{"compound": "MoOI₂ adsorbed on the Mo (110) facet", "method": "detailed balance with unit sticking on RPBE//rev-vdW-DF2", "remark": "the same calculation in rev-vdW-DF2 missed its lab check on binding energies; some starts fell apart, so it may be short-lived", "log10 of the desorption rate constant in s⁻¹ (200 °C)": -24.6, "log10 of the desorption rate constant in s⁻¹ (300 °C)": -17.0, "log10 of the desorption rate constant in s⁻¹ (400 °C)": -11.7}
{"compound": "gas-phase reaction GeH2(PH3) → GeH2 + PH3", "method": "ωB97M(2)//PBE0-D3(BJ)", "remark": "not checked against measurements", "bond dissociation enthalpy at 298 K [kJ/mol]": 83.4}
{"compound": "Si(111), with one H on each top Si atom", "system": "etch step (*Si)Si(OH)3 + H2O(g) → *SiH + Si(OH)4(g) (H2O breaking the last Si-Si back bond; once the site has reacted with 2 H2O), 1.15 nm² cell", "method": "HSE06-D3(BJ)//r2SCAN+rVV10 with a CCSD(T) cluster correction", "remark": "r2SCAN+rVV10 missed its lab check on barriers", "activation barrier (from the adsorbed state) [eV]": 1.51, "transition-state energy (relative to the separated reactants) [eV]": 1.06}
{"compound": "gas-phase reaction Rh(thd)(cod) + H2 → RhH(cod) + Hthd", "system": "cod: 1,5-cyclooctadiene, thd: 2,2,6,6-tetramethyl-3,5-heptanedionato", "method": "transition-state theory on PBE0-D3(BJ)", "remark": "not checked against measurements; the saddle lies below the separated products; oxidative addition wasn't searched", "log10 of the rate per molecule in s⁻¹ under 100 Pa of the co-reactant (200 °C)": -6.8, "log10 of the rate per molecule in s⁻¹ under 100 Pa of the co-reactant (300 °C)": -4.9, "log10 of the rate per molecule in s⁻¹ under 100 Pa of the co-reactant (400 °C)": -3.5}
{"compound": "aqueous oxidation of the Si-C bond of SiF3-CH3 (a cluster model of a low-k organosilicate) by H2O2 with F⁻", "system": "3 extra waters included explicitly, relative to the preassociated etchant at 1 M, multistep oxidation path", "method": "PBE0-D3(BJ)/SMD//B3LYP-D4", "remark": "this method missed its lab check", "Gibbs energy barrier at 25 °C (largest rise from the reactants or any minimum reached first, even off the path) [kJ/mol]": 128.1, "log10 of the Eyring rate per bond in s⁻¹ (25 °C, 1 mol/L of preassociated etchant)": -9.6}
{"compound": "a single Ag adatom on Cu(111)", "method": "r2SCAN+rVV10", "distance to the nearest Cu atom (at its lowest site) [Å]": 2.54, "height above the clean surface's outermost atom (at its lowest site) [Å]": 2.05, "Bader charge (at its lowest site) [e]": 0.02, "magnitude of its Hirshfeld spin moment (at its lowest site) [μB]": 0.00, "energy in the hcp hollow less that in the fcc hollow [eV]": 0.008}
{"compound": "MoSi₂(101̄1) surface reaction SiHBr₃* → SiHBr₂* + Br* (hexagonal crystal structure, Si-terminated slab)", "method": "harmonic transition-state theory on r2SCAN+rVV10//rev-vdW-DF2", "remark": "the same calculation in rev-vdW-DF2 missed its lab check on barriers; the surface itself rearranges; the saddle is mainly another motion than the bond's breaking; further bonds break past the saddle", "log10 of the backward rate constant in s⁻¹ (300 °C, per site at unit coverages)": -1.0}
{"compound": "Al₀.₇₅Sc₀.₂₅N:Ca (layered hexagonal, planarity enforced, Ca = 6.25% of cations, compensating V_N = 2.08% of N sites)", "system": "unstressed, disorder represented by a single Al₃₃Sc₁₂Ca₃N₄₇ quasirandom cell", "method": "r2SCAN+rVV10", "remark": "not checked against measurements", "lattice constant a [Å]": 3.441, "lattice constant c [Å]": 4.298}